First-principles data

Task: estimate the r2SCAN+rVV10 result for the (0001) surface plane of Ba6CoSc2Ta3O18 in P-3m1 (NM calculation).
Answer: surface formation energy 1.5 J/m²

Q: What does r2SCAN meta-GGA give for Cu3Hg2Ga3Sn4Se16 in P-4?
A: The ΔEf is -0.4 eV/atom.